DFT results

cubic C (space group Fd-3m, no. 227), pure shear stress on the (111) plane in the [-1-12] direction by DFT (r2SCAN) → energy increase ΔE relative to the unsheared crystal at 21% shear strain 431.8 meV per atom, energy increase ΔE relative to the unsheared crystal at 24.5% shear strain 585.2 meV per atom, energy increase ΔE relative to the unsheared crystal at 26.2% shear strain 667.5 meV per atom, energy increase ΔE relative to the unsheared crystal at 27.1% shear strain 710.1 meV per atom, energy increase ΔE relative to the unsheared crystal at 27.6% shear strain 732.0 meV per atom
elementary step Ta(NH)F5* → Ta(NH)F4* + F* on the N-terminated (10-11) surface of ε-phase TaN by RPBE//rev-vdW-DF2 (remark: the barrier may be far too high, as the path may not begin at the reactant's lowest pose) → forward activation barrier from the adsorbed reactant 0.54 eV
a-InGaZnO4 slab with 6.9 surface OH per nm², reaction [C4H9S]* + MoO2Cl2 → Cl* + [C4H9S]MoO2Cl at a full inhibitor layer of butanethiol (bound by BuSH + OH* → C4H9S* + H2O; 5.2 per nm²), in-plane cell area 1.16 nm², pressure of the gas 10 Pa by transition-state theory on optB88-vdW//r2SCAN+rVV10 (remark: not checked against measurements; one patch of a glass that a learned potential made; the slab has a lower form; with estimated vibrations) → Ea for desorption of the gaseous product (Arrhenius, 400 °C) 0.91 eV, 400 °C desorption rate constant of the gaseous product, as log10(k/s⁻¹) 11.7
gas-phase reaction SbMe3 + HF → SbMe2F + CH4 by ωB97M-V//PBE0-D3(BJ) (remark: not checked against measurements) → reaction enthalpy at 298 K -85.0 kJ mol⁻¹, G(products) − G(reactants) at 298 K and 1 bar -87 kJ mol⁻¹, G(products) − G(reactants) at 500 K and 1 bar -88 kJ mol⁻¹, G(products) − G(reactants) at 700 K and 1 bar -88 kJ mol⁻¹
dissociative electron ionisation of an isolated CI3 molecule giving neutral CI2, I⁺ and 2 outgoing electrons by r2SCAN-D4//ωB97X-D3(BJ) (remark: not checked against measurements) → thermochemical threshold at 0 K 12.34 eV
pristine (110) facet of Mo, ordered monolayer of the amine C6H7N (R-NH2 → RNH2*, R = phenyl), 4.09 molecules/nm², 2 per cell by rev-vdW-DF2 (remark: not checked against measurements) → per-molecule reaction energy ΔEr (from the uncoated surface and gaseous reactant, ΔEr < 0 favorable) -1.20 eV, areal reaction energy ΔE/A (uncoated surface and gas as reference, ΔE < 0 favorable) -4.9 eV/nm², bare-surface work function Φ0 4.85 eV
gas-phase dissociation IrCp(C2H4)2⁺ → IrCp(C2H4) + C2H4⁺ by ωB97M-V//ωB97X-D3(BJ) (remark: not checked against measurements) → energy of dissociation at 0 K 5.37 eV
β-Si3N4 (0001) surface with NH2 and NH densities of 6.0 and 6.0 nm⁻², respectively, reaction N-H* + BCl3 → N-BCl2* + HCl (first ligand exchange), 1.50 nm² slab cell by r2SCAN+rVV10 → r(B-N), bond formed, in the product geometry 1.38 Å